[HISS] regular Al-O bond near the interface of Al₂SiO₅ on GaN(0001), 1.4 Å into the amorphous Al2SiO5 from interface 1, the Ga face, (0001), of GaN against Al2SiO5, total charge 0, reaction: among the atoms of Al-O + HF, a step that breaks O-H, O-Al, O-Al, Al-F, Al-O and Al-F and forms O-H, Al-O, Al-F and Al-O (remark: one path at one site in one model; an end point may not be fully relaxed; the path dips below its end; not checked against measurements): relative energy of the final state (zero: separated neutral site and HF gas molecule) = 0.81 eV